GGA-PBE run on ordered PdGe0.5Si0.5 (No. 31), (100) facet, 6.9 Å thick film finished: work function Φ = 4.5 eV